Computed values

interstitial H near the interface of SiO2 on Si0.75Ge0.25(001) strained to Si, 1.9 Å into the amorphous SiO2 from interface 2, bonded to 1 O at charge +1, bonded to 1 Si at charge -1 / HISS (remark: one site in one model; a lower state of another sort isn't counted; its depth differs with its charge; the same calculation in HSE06 missed its lab check) / ε(+1/-1) − E_VBM, Si0.75Ge0.25: 0.83 eV
a-HfO2 with a surface OH coverage of 6.7 per nm², reaction O-H* + EtI → O-C2H5* + HI (EtI = iodoethane), 1.19 nm² surface unit cell, gas-phase pressure of 10 Pa / transition-state theory on optB88-vdW//r2SCAN+rVV10 (remark: r2SCAN+rVV10 missed its lab check on sticking probabilities; one patch of a glass that a learned potential made; the saddle may be that of another motion) / log10 of the site-normalized net reaction rate in s⁻¹ at 150 °C, with competing channels neglected: -3.5 / log10 of the site-normalized net reaction rate in s⁻¹ at 250 °C, with competing channels neglected: -2.9 / log10 of the site-normalized net reaction rate in s⁻¹ at 350 °C, with competing channels neglected: -2.4 / log10 of the site-normalized net reaction rate in s⁻¹ at 450 °C, with competing channels neglected: -2.1